DFT results

Compound; Theory; Remark; Result
Cd-doped GaSe (10^17.45 cm⁻³) grown at 750 °C with an anion share of 1; HSE06 defect and phase energies in mass action; -; "log10 dopant solubility [cm^-3] 16.74; supersaturation Δμ 0.266 eV"
CuGaSe2 with Li impurities at 10^19 cm⁻³, obtained under growth conditions of T = 700 °C, anion share 1 and Cu share 1; VASP (PBEsol); a lower limit; log10 dopant solubility [cm^-3] 21.50
ZnTe, doped with 10^18.3 cm⁻³ Li, grown at 1000 °C with anion share 0.55 and 10^0 bar of hydrogen, annealed at 450 °C; our DFT code (r²SCAN); -; "log10 dopant solubility [cm^-3] 20.60; supersaturation Δμ -0.773 eV"